Calculated properties

At the SevenNet-l3i5 (machine-learned potential) level, In3GaSb2As2 (R3m) (remark: without LO-TO splitting) shows a highest zone-center phonon of 214 cm-1.